First-principles data

* In-Zn-O in the amorphous phase (In:Zn at. ratio 1:5), Zn atom (bonded to 4 O; 2.69 Å from the defect) at an O vacancy (charge 0; the missing O was bonded to 1 In and 3 Zn; nearest metals In at 2.1 Å, Zn at 2.2 Å, Zn at 2.5 Å, Zn at 2.7 Å and Zn at 3.1 Å): LAK on r2SCAN geometries (remark: such values missed their lab check; a learned potential made the glass; it may ionize in a larger cell) ⁶⁷Zn quadrupole coupling constant (C_Q) -35.4 MHz